Compound; Space group; Theory; Remark; Energy relative to the composition-weighted average of Os2PO5 and Ru2PO5 in their I41/amd forms [meV per atom]
RuOs3P2O10; C2/m, monoclinic; N12; doubtful: it includes the strain energy of another functional's geometry; -3.376